DFT results

Task: estimate the PBEsol + defect scattering theory result for Mo on Ni's site in NiAl (Pm-3m) (remark: not checked against measurements).
Answer: residual resistivity in the dilute limit 13.0 μΩ cm per at.%